1. cubic MgScCu₄ (F-43m), neutral Sc antisite on the Mg site, 48-atom cell: r2SCAN meta-GGA density of states within about 0.4 eV of the Fermi level 0.519 states/eV per atom
2. monoclinic magnesium pyrovanadate (Mg₂V₂O₇) (C2/m), neutral O vacancy defect (2-fold site), 33-atom cell: HSE06 hybrid DFT calculated widest gap near the Fermi level 2.927 eV, calculated gap between filled and empty levels 2.927 eV, net spin moment of the cell 2 μB, largest spin moment on one atom 0.745 μB
3. KSrRhH6 (F-43m), (110) surface, 10.8 Å film: HISS (remark: doubtful: it includes the strain energy of another functional's geometry) surface energy 0.40 J/m²
4. triclinic Pt₅Se₃S (P1): PET-MAD-S 1.6 (machine-learned potential) transverse speed of sound in a polycrystal 2.045 km/s, elastic Debye temperature 258.9 K
5. hexagonal Hf₂GeN(11-20) (P6₃/mmc), 6.4 Å film: r2SCAN meta-GGA calculated band gap 0.00 eV
6. hexagonal ScInS₂ (P6₃/mmc), Te-on-S substitution, 1 in 16: DFT (PBEsol) substitution energy 1.25 eV
7. tetragonal IrPt₃(100) (P4/nmm), 6.9 Å film: r2SCAN meta-GGA work function 5.01 eV
8. hexagonal Au₂SnBi (P-6m2): HSE06 hybrid DFT density of states within about 0.2 eV of the Fermi level 0.393 states/eV per atom
9. CsCl-type RhIn, Cd-on-Rh substitution, 1 in 16: r2SCAN+rVV10 substitution energy 2.12 eV
10. orthorhombic SrZnGa₂(001) (Cmcm), 6.7 Å film: DFT (PBEsol) (remark: doubtful) density of states within about 0.2 eV of the Fermi level 0.402 states/eV per atom
11. trigonal In₂AlAs₃(10-10) (P-3m1), 6.8 Å film: DFT-LDA density of states within about 0.2 eV of the Fermi level 0.223 states/eV per atom
12. tetragonal Ti₄VGe₃(101) (I4/mcm), 6.6 Å film: PET-OMAD-S (machine-learned potential) surface energy 2.00 J/m²